Calculated properties

Compound & Symmetry & Method & Remark & Formation energy [eV per atom] & lab value \\
\hline
YScTe & P4/nmm & optB88-vdW & - & -0.9 & - \\
Ti6HfNb2In3 & Cmmm & optB88-vdW & doubtful: it includes the strain energy of another functional's geometry & -0.1 & - \\
ordered RbMgP0.5Sb0.5 & P4mm & BLYP & - & -0.7 & - \\
Mo3In & P4/mmm & LDA & - & 0.3 & - \\
NiZnSi & Imma & HSE06 & - & -0.2 & - \\
TiNbCu4Al2 & Pmm2 & GAM & - & -0.1 & - \\
ZrSiC2 & P63mc & r²SCAN+rVV10 & doubtful: it includes the strain energy of another functional's geometry & -0.1 & - \\
ordered Ba0.5Sr0.5 & Cmmm & MACE-MPA-0 (machine-learned potential) & - & 0.0 & - \\
HfIrGe & P-6m2 & mBEEF & - & -0.9 & - \\
As2S3 & Pnma & PET-OMAD-S+D3(BJ) (machine-learned potential) & - & -0.2 & As2S3 (amorphous): formation enthalpy -66.9 kJ/mol, or -0.139 eV/atom (298.15 K) \\
BeZnSe2 & Pmn21 & r²SCAN+D3(BJ)-ATM & - & -0.9 & - \\
La4Pt2Cu5Ag & Fmm2 & BEEF-vdW & - & -0.5 & - \\
KBrCl2 & R-3m & PBEsol & - & -1.1 & - \\
Bi2Ir & Fm-3m & RPA@r²SCAN & - & 0.0 & - \\
Cd5MgS4Te2 & P3m1 & r²SCAN & - & -0.8 & - \\
LiTiNO & Pmmn & HSE06 & - & -2.2 & - \\
BSiAsN4 & R3 & PBEsol & - & -0.4 & - \\
CsTl2NbSe4 & I-42m & r²SCAN & - & -0.9 & - \\
Ta3VC2Si2 & Pm & r²SCAN+D3(BJ) & - & -0.5 & - \\
ordered Mg0.25Cd0.5Zn0.25Te & P-42m & LDA & doubtful: it includes the strain energy of another functional's geometry & -0.5 & - \\
TiRu2 & Cmmm & SG4 & - & -0.2 & - \\
ZrRuNiGa & F-43m & HSE06 & - & -0.6 & - \\
Ga3NP2 & P63mc & LDA & doubtful: it includes the strain energy of another functional's geometry & -0.3 & - \\
Ti2W2C3 & Imm2 & r²SCAN+D3(BJ)-ATM+SOC & - & -0.5 & - \\
Li2YSbSe4 & P2/m & LDA & - & -1.2 & - \\
Hg3SSeTe & Imm2 & PBEsol & - & -0.2 & - \\
MgZn4HgO6 & C2 & PBEsol & - & -1.3 & - \\
NaHSe & I4mm & RPA@r²SCAN & - & -0.7 & NaHSe (phase not stated): formation enthalpy -27.8 kcal/mol (298 K) \\
LaTiN2 & P4/mmm & PET-OMat-S (machine-learned potential) & - & -1.4 & - \\
Cd3BAsO3 & P63/mmc & PBEsol & - & -1.1 & - \\
HfTi2Mo & Immm & MS0 & - & -0.1 & - \\
BaWO4 & I41/amd & PBEsol & - & -2.7 & BaWO4 (I41/a): formation enthalpy -402 kcal/mol (298 K) \\